According to GGA-PBE, F6 K2 Ni1 Pd1 [I4/m] has a formation energy from the elements of -2.02 eV per atom.
According to HSE06 hybrid DFT, TlLaSe2 [P-3m1] has a net magnetic moment μ of 0.00 μ_B/atom.